Simulation summary

Q: What does optB88-vdW on rev-vdW-DF2 geometries give for an ordered monolayer of the phosphonic acid C4H11O3P (R-PO(OH)2 → RPO3H* + H*, R = butyl, H* on a surface anion) on pristine RuO2(110) (3.4 molecules per nm², 2 per cell) (remark: not checked against measurements; r2SCAN+rVV10's magnetism here may be an artefact; noisy by about 0.05 eV)?
A: The substrate work function before coating is 5.76 eV.

Task: estimate the optB88-vdW on rev-vdW-DF2 geometries result for an ordered monolayer of the carboxylic acid C12H24O2 (R-COOH → RCOO* + ½ H2, R = undecyl) on pristine RuAl(110) (3.99 molecules per nm², 1 per cell) (remark: not checked against measurements; r2SCAN+rVV10's magnetism here may be an artefact; noisy by about 0.05 eV).
Answer: substrate work function before coating 4.91 eV

Q: What does optB88-vdW on rev-vdW-DF2 geometries give for an ordered monolayer of the phosphonic acid C11H25O4P (R-PO(OH)2 → RPO3H* + ½ H2, R = 11-hydroxyundecyl) on clean Al(111) (4.84 molecules per nm², 1 per cell) (remark: not checked against measurements; noisy by about 0.05 eV)?
A: The substrate work function before coating is 4.26 eV.

Task: estimate the rev-vdW-DF2 result for an ordered monolayer of the sulfonic acid C4H10O3S (R-SO3H → RSO3* + ½ H2, R = butyl) on bare Pt(111) (5 molecules per nm², 1 per cell) (remark: not checked against measurements).
Answer: substrate work function before coating 5.99 eV